We ran a learned potential, at 300 K with vibrations, on a structure that the potential relaxed and DFT didn't on Ba2CoO6Te in Fm-3m and found that its volume at room temperature from a machine-learned potential including vibrational effects is 13.44 Å3/atom. We ran PBEsol, Reuss's bound at 300 K on PrPdIn5 in P4/mmm and found that its bulk modulus in the Reuss approximation at room temperature calculated with the PBEsol functional is 66.5 GPa. When BiS2Tl in R3m is calculated with r2SCAN+rVV10, the m*_DOS,e is 0.20 m₀, the lightest principal electron mass is 0.20 m₀, the maximum directional electron effective mass is 0.26 m₀, the CB to CB+1 separation ΔE at the CBM k-point is 1.63 eV, the hole DOS mass is 0.30 m₀ and the smallest principal effective mass of holes is 0.27 m₀. We ran r2SCAN+rVV10 on HfNb2Cd in Cmm2 and found that its calculated electronic band gap is 0.00 eV. We ran r2SCAN+rVV10 on O3SrZr in Pnma and found that its magnetic moment per atom is 0.00 μB/atom. We ran r2SCAN on SrPdSi3 in P4/nmm and found that its ρ is 4.97 g/cc, its cohesive energy (E_coh) is 4.43 eV/atom and its density of states at the Fermi energy is 0.436 per eV per atom. We ran r2SCAN, from the Fermi surface on Fe2GaMn in P4/mmm and found that its ⟨ω_p⟩ is 3.51 eV. When NaAcSb2S in P4/nmm is calculated with r2SCAN+rVV10, the volume per atom is 26.9 Å3/atom. When CaCs2H4 in I4/mmm (temperature: 600, bands: hse06, doping: 20) is calculated with Boltzmann transport at a constant relaxation time (r2SCAN's bands fitted to HSE06's, with spin-orbit coupling), the Seebeck coefficient at 600 K and an electron concentration of 10²⁰ cm⁻³ in the constant relaxation time approximation is -250 μV/K, the transport effective mass of electrons for n = 10²⁰ cm⁻³ at 600 K is 0.71 m₀, the N_v*K* for electrons (n = 10²⁰ cm⁻³, T = 600 K) is 3.3, the maximum n-type power factor at 600 K (τ = 10 fs) is 29.3 μW/(cm K²), the peak thermoelectric power factor (PF) for electrons along the most favorable axis at 600 K with a constant relaxation time of 10 fs is 43.8 μW/(cm K²) and the n-type power factor anisotropy at 600 K (best-axis peak over worst-axis value at the same doping) is 90.4. We ran HSE06 on AlCsO4Si in F-43m and found that its heat of formation is -2.86 eV/atom. When BiCdO2Br in Cmcm is calculated with r2SCAN+D4, the m*_DOS,e is 0.61 m₀, the smallest splitting between the lowest and next conduction bands near the conduction band minimum is 0.95 eV, the lightest principal electron mass is 0.38 m₀, the maximum directional electron effective mass is 1.35 m₀, the CB to CB+1 separation ΔE at the CBM k-point is 1.06 eV and the hole DOS mass is 4.50 m₀. When CaH3Pt in Pm-3m is calculated with r2SCAN, the electron-phonon resistivity at 300 K is 5.5 μΩ·cm. We ran time-dependent LDA on BIr5Pt4 in R3m and found that its main peak position of the TDDFT energy-loss function is 33.0 eV. We ran r2SCAN, with a core hole on AlPt2Zr in P63/mmc (element: Zr) and found that its mean E_B(Zr 3d5/2) with the core hole included is 179.59 eV and its site-to-site spread in Zr 3d5/2 binding energy (max − min) is 0.00 eV. We ran r2SCAN, harmonic on ordered Na0.5Li1.5SO4 in P-3 and found that its r2SCAN frequency of the lowest optical mode at Γ (negative values denote imaginary frequencies) is 66 cm^-1, its r2SCAN frequency of the highest-lying Γ phonon before the LO-TO correction is 1204 cm^-1, its ω_min at cell-doubling q-points (r2SCAN, negative if imaginary) is 39 cm^-1, its max. imag. phonon freq. (r2SCAN, listed as negative, 0 if none) is 0 cm^-1, its ω_max (r2SCAN) is 1270 cm^-1 and its mean vibrational frequency from the r²SCAN functional is 473 cm^-1. We ran r2SCAN on FORh in F-43m and found that its heat of formation is -1.17 eV/atom.